DFT results

1. Ba₃SeO₆ (space group R-3): HSE calculated lowest direct bandgap 4.67 eV
2. Ga₂AlN₃ (space group Cmc2₁): r²SCAN+D4 net magnetization 0.00 Bohr magnetons per atom
3. (101) GdFeO3-type LaTiO₃ surface: r²SCAN+rVV10 γ_surf 1.57 J m⁻²
4. Zr6P2O (space group C2/m): r²SCAN phonon-limited resistivity at 300 K along the most conductive direction (r2SCAN, with any spin-orbit correction) 46.86 μΩ-cm
5. 2H-WTe₂: HSE calculated lowest direct bandgap 1.35 eV
6. (101) Ga₄SiSb₂Te surface (space group I-42m): r²SCAN+rVV10 γ_surf 0.78 J m⁻²
7. ThZr₂Co₉ (space group R-3m): r²SCAN enthalpy of formation -0.14 eV atom⁻¹
8. Fe₃Co₄Ge (space group P4/mmm): r²SCAN site magnetic moment (max.) 3.15 μ_B, spontaneous magnetization 1.99 T, Fermi-level spin polarization magnitude 28 %, energy advantage of parallel spin alignment over the best alternative arrangement 191 meV per magnetic atom
9. SrRh₄Si₃ (space group P2₁/m): phonons alone in r²SCAN, at 300 K electron mean free path at 300 K 8.0 nm
10. K₃Sc(BO₃)₂ (space group Pnnm): r²SCAN0 net magnetization 0.00 Bohr magnetons per atom
11. Li2SnSe3 (space group Cc): HSE calculated lowest direct bandgap 2.20 eV, mass density 3.97 g/cm³, formation energy with respect to competing phases -22 meV per atom [measured: Li2SnSe3 (monoclinic): density = 4.078 g/cm³ (single crystal, calculated from X-ray cell)]
12. ScB₄ (space group P4/mbm): r²SCAN mass density 3.12 g/cm³, formation energy with respect to competing phases 24 meV per atom, E_coh 6.29 eV atom⁻¹, density of states at the Fermi level 0.11 per eV per atom
13. (10-13) HgBi₂ surface (space group P-3m1): GGA-PBEsol workfunction 4.09 eV
14. BaBe₃O₄ (space group P-62c): HSE calculated VBM–CBM gap 5.91 eV
15. La₃Pd₄Zn₇ (space group Immm): r²SCAN average volume per atom 19.1 Å3/atom
16. BaAsF (space group P2₁/m): r²SCAN+rVV10 calculated VBM–CBM gap 0.00 eV